Computed values

AlCuGeTe$_{4}$(112) slab (space group I$\bar{4}$) by r2SCAN (remark: may be polar) => surface energy per unit area 0.44 J m⁻²
Zr3ZnO (space group Cmcm), (150) surface by r2SCAN => surface energy per unit area 1.77 J m⁻²
xenotime O$_{4}$PY (space group I4$_{1}$/amd) by r²SCAN0, of the electrons alone, at long wavelengths => Δn 0.088, refractive index (RI) 1.707; vs observed: size of the birefringence 0.096 (xenotime), refractive index 1.72
Ca2Au10Bi3 (space group R3m) by r²SCAN+rVV10 => atomic volume 21.0 Å³ per atom
BTa$_{2}$ (space group I4/m), treated as non-magnetic by r2SCAN => heat of formation -0.59 eV per atom
B$_{2}$CoMn$_{2}$ (space group Cmmm) by r2SCAN => maximum on-site magnetic moment 2.71 μ_B, spontaneous magnetization 1.76 T, spin polarization ratio at the Fermi energy (absolute value) 53 %, lowest energy among non-FM spin configurations, referenced to FM 52 meV per magnetic atom
Mo$_{3}$NP$_{2}$Zr$_{3}$ (space group P$\bar{6}$2m) by r2SCAN => rigidity modulus 119 GPa, Young's modulus of elasticity 301 GPa
HfRhSn (space group P$\bar{6}$2c) by r2SCAN => ρ 11.88 g cm⁻³, decomposition energy (negative if stable) -29 meV atom⁻¹, cohesive energy 5.79 eV per atom, N(E$_{F}$) 0.38 per eV per atom
B$_{2}$Cu$_{2}$S$_{3}$Se (space group C2), temperature: 300 by Boltzmann equation in the hybrid HSE06 => average κ$_{L}$ at 300 K (HSE06, BTE) 8.13 W/(m·K), smallest principal value of the HSE06 BTE lattice thermal conductivity tensor at 300 K 7.03 W/(m·K), κ$_{ph}$ anisotropy ratio (max/min, 300 K, HSE06-BTE) 1.26, mean relative phonon linewidth at 300 K (BTE, HSE06) 1.85 %, relative coherence contribution to the lattice thermal conductivity at 300 K (BTE, HSE06) 2.07 %
HfMgO$_{3}$ (space group R$\bar{3}$) by r2SCAN => high-frequency dielectric constant 3.71, lowest optical phonon frequency at Γ 131 1/cm, highest optical phonon frequency for q → 0 including the nonanalytic term 718 1/cm
In$_{2}$O$_{5}$Ti (space group Pnma) by DD-r²SCANH with spin-orbit coupling => energy by which the lowest direct gap exceeds the band gap with the DD-r2SCANH functional 0.03 eV
Al$_{2}$GaP$_{3}$ (space group P3m1), temperature: 300 by Boltzmann equation in PET-MAD, on a structure that the potential relaxed and DFT didn't => proportion of lattice thermal conductivity due to interband phonon tunnelling at 300 K (Boltzmann transport, machine-learned interatomic potential) 0.44 %, fraction of the scattering of heat-carrying phonons arising from four-phonon (4ph) processes at 300 K in a Boltzmann transport calculation with a machine learning interatomic potential (MLIP) 7.6 %, thermal-conductivity-weighted median phonon mean free path at 300 K from the BTE with a machine-learning interatomic potential 219.7 nm, aa component of the lattice thermal conductivity tensor at 300 K (phonon Boltzmann equation, ML interatomic potential) 56.13 W/(m·K), κ$_{lat}$ along the b axis at 300 K from the phonon Boltzmann equation with a machine-learned potential 56.13 W/(m·K), c-axis lattice thermal conductivity at 300 K from the Boltzmann transport equation with a machine-learned potential 35.91 W/(m·K)